First-principles data

## gaseous Cr(tBu-amd)2(C5H7N2) (C5H7N2 has SMILES Cc1cc(C)[n-]n1), from the crystal with space group P21/c, 4 formula units per primitive cell
r²SCAN on an unrelaxed geometry taken from a crystal results
energy of the S = 1/2 state relative to the S = 3/2 state: 103 kJ/mol
energy of the S = 5/2 state relative to the S = 3/2 state: 340 kJ/mol